With r2SCAN+rVV10, we obtain for Mg,Ta-codoped polar orthorhombic HfO2 (Pca2₁) with 3.12% Mg and 6.25% Ta on the cation sites (stress-free, one quasi-random Hf29Ta2MgO64 cell) an average effective coordination number of Ta of 6.7, a mean bond length around Ta of 2.046 angstrom, an average effective coordination number of Hf of 6.7, a mean bond length around Hf of 2.129 angstrom, an average effective coordination number of Mg of 6.3 and a mean bond length around Mg of 2.157 angstrom.
With HSE06, we obtain for interstitial Zn near the a-SiO2/a-InGaZnO4 interface (model 2) (0.7 Å into the amorphous SiO2 from interface 1, bonded to 4 O at charge +2, bonded to 4 O at charge 0) (remark: one site in one model; a metastable level; includes a wider rearrangement of the stack; this method missed its lab check) an E_t − E_v (+1/0), a-InGaZnO4 of 2.03 eV, a trap depth below the conduction band of amorphous InGaZnO4, +1/0 transition of 0.60 eV, an E_t − E_v (+1/0), a-SiO2 of 3.46 eV and a trap depth below the conduction band of amorphous SiO2, +1/0 transition of 4.01 eV.